Simulation summary

Calculations on the reaction Al(N(CH3)2)I* → Al(N(CH3)2)* + I* on Al-terminated θ-CuAl2(001) with harmonic transition-state theory on RPBE//rev-vdW-DF2 (remark: the surface itself rearranges) yield a log10 of the forward rate constant in s⁻¹ (200 °C) of 4.4, a log10 of the forward rate constant in s⁻¹ (300 °C) of 5.8, a log10 of the forward rate constant in s⁻¹ (400 °C) of 6.8 and a log10 of the backward rate constant in s⁻¹ (300 °C, per site at unit coverages) of 9.6. With r²SCAN, we obtain for the complex formed by germanium substituting for silicon and a missing nitrogen atom in beta-N₄Si₃ (-3 charge state, on the nitrogen site with 3 silicon neighbors between 1.73 and 1.74 Å) (remark: such values missed their lab check) an initial-state N 1s binding-energy shift from the perfect crystal (mean over 2 atoms 2.2 Å from the defect's centre) of -2.83 eV, an initial-state N 1s binding-energy shift from the perfect crystal (one atom 2.5 Å from the defect's centre) of -3.50 eV, an initial-state N 1s binding-energy shift from the perfect crystal (one atom 3.2 Å from the defect's centre) of -1.76 eV, an initial-state N 1s binding-energy shift from the perfect crystal (mean over 2 atoms 3.3 Å from the defect's centre) of -1.41 eV, an initial-state N 1s binding-energy shift from the perfect crystal (one atom 3.5 Å from the defect's centre) of -1.39 eV and an initial-state N 1s binding-energy shift from the perfect crystal (mean over 2 atoms 3.6 Å from the defect's centre) of -1.30 eV. With ωB97X-D3(BJ), we obtain for gaseous Rh(cod)⁻ (singlet, anion of: (1,5-cyclooctadiene)rhodium) (remark: a ground state's spin is unsure) a zero-point energy of 4.866 eV. With optB88-vdW//r²SCAN+rVV10, we obtain for the reaction O-[C3H9Si]* + MoO2Cl2 → O-MoO2Cl* + [C3H9Si]Cl at a full inhibitor layer of (diethylamino)trimethylsilane (bound by SiMe3(NEt2) + H* → SiC3H9* + C4H11N; 2.7 per nm²), less one molecule per cell, on amorphous Al2O3 with 7.2 OH per nm² (1.11 nm² cell) (remark: not checked against measurements; one patch of a glass that a learned potential made; the slab has a lower form) a transition-state energy (relative to the separated reactants) of 0.09 eV, an activation barrier (from the adsorbed state) of 1.29 eV, a reaction energy (from the separated reactants to the adsorbed products) of -0.80 eV and a reaction energy (from the separated reactants to the separated products) of -0.15 eV.